Computed values

Task: estimate the DFT (r2SCAN) result for an In atom (bonded to 5 O; 2.62 Å from the defect) at interstitial H (charge -1; as a hydroxyl; nearest metals In at 2.6 Å, Ga at 2.8 Å, In at 2.9 Å, Ga at 3.0 Å and In at 3.1 Å) in In-Ga-Zn oxide (amorphous, 2:3:1 metal atomic ratio) (remark: such values missed their lab check, which had only other elements; a learned potential made the glass; metals trap two of the electrons, and in HSE06 such forms are almost never as stable as charge +1; includes a lasting rearrangement of the glass).
Answer: quadrupole coupling C_Q of ¹¹⁵In 162 MHz and field-gradient asymmetry η 0.13

Task: estimate the HSE06 on r²SCAN geometries result for a Ga atom (with a share of the trapped electrons; neighbours O at 1.89, 1.91, 2.08 and 2.08 Å; nearest metal In at 2.66 Å; 1.85 Å from the defect) at an O vacancy (charge 0; the missing O was bonded to 1 In and 2 Ga; nearest metals In at 1.8 Å, Ga at 1.8 Å, Ga at 2.7 Å, Ga at 3.0 Å and In at 3.6 Å) in amorphous In-Ga oxide (In:Ga = 2:1) (remark: such values missed their lab check; a learned potential made the glass; the structure isn't a minimum in HSE06; it may ionize in a larger cell).
Answer: quadrupole coupling C_Q of ⁷¹Ga 31.0 MHz and field-gradient asymmetry η 0.44

Q: What does DFT (r2SCAN) give for interstitial He at the 90° Shockley partial in C (space group Fd-3m) (Burgers vector 1/6⟨112⟩, line along ⟨110⟩, glide plane (111), core structure: glide set, with the double-period reconstruction, one defect per 10.1 Å of line) (remark: this method missed its lab check in Si)?
A: The binding energy to the dislocation (positive if they attract, charge 0) is 2.78 eV.

Q: What does r²SCAN+rVV10 give for a Cl atom (in Cl4W; bonded to W, and to Rh of the surface; one of 3 alike) of the adsorbed product of the step WCl5 → WCl4* + Cl* on bare Rh(111) (coverage 1.01 per nm²) (remark: the product may have lower forms)?
A: The bond length Cl-W is 2.39 Å, the bond length Cl-Rh (to the surface) is 2.41 Å and the height above the adsorbate-free surface's top heavy atom is 2.5 Å.

Task: estimate the rev-vdW-DF2 on r²SCAN+rVV10 geometries result for one triplet O2 molecule in non-crystalline Nb$_2$O$_5$ (remark: not checked against measurements; a learned potential made the glass; the search can miss sites where the gas takes an electron or reacts; in some cells what the saddle joins is unconfirmed, or the top is approximate, as no saddle converged, or a lower path may be missing, or counted from a lower form of the glass).
Answer: barrier to diffusion (highest point of the easiest path through the glass, relative to the lowest site, median over 5 cells) 1.76 eV

Q: What does r²SCAN+rVV10//rev-vdW-DF2 give for solid C15H30N3S6Sb (SMILES CCN(CC)C(=S)[S][Sb]([S]C(=S)N(CC)CC)[S]C(=S)N(CC)CC) (P21/c molecular crystal, primitive cell of 4 formula units, disorder represented by an ordered model) (remark: the same calculation in rev-vdW-DF2 missed its lab check on differences between like compounds; melting and decomposition are ignored; a very soft mode may overstate the entropy and pressure)?
A: The log10 of the vapor pressure in Pa (25 °C) is -14.2, the log10 of the vapor pressure in Pa (275 °C) is 1.4, the log10 of the vapor pressure in Pa (325 °C) is 2.9, the log10 of the vapor pressure in Pa (375 °C) is 4.2 and the sublimation temperature at a vapor pressure of 1 Torr is 572 K.

Task: estimate the ωB97M-V//r²SCAN+rVV10 result for the reaction YCl3(py)* + 3 H* (on O) → Y vacancy holding 3 H + YCl3(py)(g) (py = pyridine) at a top Y atom (originally bonded to 5 O) on Y$_2$O$_3$ (bixbyite), (111) surface, no adsorbates (1.94 nm^2 surface supercell) (remark: not checked against measurements; a state may be metastable).
Answer: desorption energy of the etch product 7.00 eV

Q: What does DFT (r2SCAN) give for an Ga atom inserted into amorphous W$_{36}$Si$_{14}$N$_{50}$ (geometry-optimized from the largest cavities, site average) (remark: a learned potential made the glass)?
A: The Bader charge of Ga (at rest) is 1.15 e, the Bader volume of Ga (at rest) is 12.7 Å³, the magnetic moment of Ga (at rest) is 0 μB and the distance from Ga to its nearest atom (at rest) is 1.97 Å.

Task: estimate the DFT (r2SCAN) result for an SnS-type monolayer of SiSe (in a form with the cell's two metals shifted opposite ways, on the polar form's lattice) (remark: not checked against measurements; the gap closes away from the polar form, so it's sensitive to the k-mesh; the gap closes, so it's sensitive to the k-mesh).
Answer: energy relative to the polar form 319.15 meV per 4-atom cell

Q: What does HSE06 on r²SCAN geometries give for an O atom (bonded to 2 In, 1 Ga and 1 Zn; 2.74 Å from the defect) at an O vacancy (charge +2; the missing O was bonded to 1 In and 1 Ga; nearest metals In at 2.3 Å, Zn at 2.9 Å, Ga at 3.1 Å, In at 3.2 Å and In at 3.3 Å) in a-InGaZnO$_4$ (cooling rate 3 K/ps) (remark: such values missed their lab check; a learned potential made the glass; includes a lasting rearrangement of the glass)?
A: The quadrupole coupling C_Q of ¹⁷O is -2.15 MHz.

Q: What does DD-PBE0 give for an O vacancy holding one H in amorphous In-Nb oxide (In:Nb = 5:1) (mean over sites) (remark: a learned potential made the glass; not checked against measurements; leaves out levels buried in the valence band, so may be too shallow; some of its traps are shallow in r2SCAN, and may ionise in a larger cell)?
A: The filled Kohn-Sham defect level relative to the conduction band minimum (charge -1) is -1.48 eV.

Q: What does HSE06 on r²SCAN geometries give for an O atom (bonded to 3 In at 2.03 to 2.13 Å) (the lower in coupling of 2 such) in In-Ga-Zn oxide (amorphous, 4:1:1 metal atomic ratio) (pristine structure from quench run 7) (remark: such values missed their lab check; a learned potential made the glass)?
A: The quadrupole coupling C_Q of ¹⁷O is 5.63 MHz.